DFT-HSE06 predicts that Sc4Pd3Zn [P4/mmm] (remark: doubtful) has an average DOS within approximately ±0.2 eV of the Fermi level of 0.408 states/eV per atom.

r2SCAN+D3(BJ)-ATM predicts that monoclinic Sr<sub>2</sub>Ir [C2/m] has an average DOS within approximately ±0.2 eV of the Fermi level of 0.522 states/eV per atom and a relative energy vs. the Fm-3m polymorph of -48.64 meV per atom.

DFT-r2SCAN gives tetragonal LiBa<sub>2</sub>PtO<sub>6</sub> [P4/mmm] an average DOS within approximately ±0.2 eV of the Fermi level of 0.983 states/eV per atom.

DFT-r2SCAN predicts that tetragonal Mg<sub>2</sub>TiHg [P4/mmm] has an average DOS within approximately ±0.2 eV of the Fermi level of 0.781 states/eV per atom, a Fermi-surface average of v<sub>F</sub> of 3.639 10⁵ m/s, a G<sub>VRH</sub> of 36.26 GPa, a Hill-averaged Young's modulus of 93.64 GPa, a C11 of 99.38 GPa and a C12 of 78.11 GPa.

r2SCAN+SOC predicts that monoclinic Y<sub>3</sub>Mg<sub>4</sub>Al<sub>2</sub> [C2/m] has an average DOS within approximately ±0.2 eV of the Fermi level of 0.600 states/eV per atom.

DFT-HSE06 predicts that tetragonal Au<sub>2</sub>CuIn [I4/mmm] has an average DOS within approximately ±0.2 eV of the Fermi level of 0.225 states/eV per atom and a Fermi-surface average of v<sub>F</sub> of 16.02 10⁵ m/s.

WC predicts that Pd6Si [P4/mmm] (at 4 GPa) has an average DOS within approximately ±0.2 eV of the Fermi level of 0.599 states/eV per atom.

optB86b-vdW predicts that Pd4CuIn [C2/m] has an average DOS within approximately ±0.2 eV of the Fermi level of 0.440 states/eV per atom.

DFT-HSE06 predicts that monoclinic Pb<sub>4</sub>Se<sub>5</sub>S [C2/m] has an average DOS within approximately ±0.2 eV of the Fermi level of 0.233 states/eV per atom.

DFT-r2SCAN gives cubic MgZrPdIn [F-43m] an average DOS within approximately ±0.2 eV of the Fermi level of 0.415 states/eV per atom, a Fermi-surface average of v<sub>F</sub> of 5.562 10⁵ m/s, a G<sub>VRH</sub> of 26.74 GPa, a Hill-averaged Young's modulus of 73.85 GPa, a C11 of 116.3 GPa and a C12 of 96.99 GPa.

r2SCAN-L predicts that D019 Ti3In [P63/mmc] has an average DOS within approximately ±0.2 eV of the Fermi level of 0.941 states/eV per atom.

Experimentally, unstrained MnAu2 (CaC2 type, I4/mmm) has an ordered moment of 3 μB (for Mn). DFT-PBEsol predicts that monoclinic MnAu<sub>2</sub> [C2/m] (at the lattice parameters of MnPd<sub>2</sub>) has an average DOS within approximately ±0.2 eV of the Fermi level of 0.496 states/eV per atom and a largest single-site spin moment (m<sub>max</sub>) of 3.539 μ_B.

vdW-DF-cx predicts that Ba2LaRhO6 [C2/m] has an average DOS within approximately ±0.2 eV of the Fermi level of 0.419 states/eV per atom, a spin polarization near the Fermi level of -78.27 % and a largest single-site spin moment (m<sub>max</sub>) of 1.007 μ_B.

DFT-HSE06 gives hexagonal Ni<sub>3</sub>CuInBi [P-6m2] an average DOS within approximately ±0.2 eV of the Fermi level of 0.312 states/eV per atom.

rSCAN predicts that cubic Cr<sub>3</sub>Co [Pm-3n] has an average DOS within approximately ±0.2 eV of the Fermi level of 0.888 states/eV per atom, a spin polarization near the Fermi level of 3.14 % and a largest single-site spin moment (m<sub>max</sub>) of 1.391 μ_B.

DFT-HSE06 predicts that orthorhombic In<sub>3</sub>AlN<sub>2</sub>As<sub>2</sub> [Pmm2] has an average DOS within approximately ±0.2 eV of the Fermi level of 0.096 states/eV per atom.